Computed values

1. AgCuGeSe3(010) surface (Cc, #9): r2SCAN meta-GGA (remark: on (010), next to Ge and Se, at a higher saddle than the lowest, with the bond at 1.05 Å) r²SCAN transition state energy for dissociative chemisorption of H2 1.11 eV
2. LiRuSb (P4/nmm, #129): r2SCAN meta-GGA volume 19 A^3/atom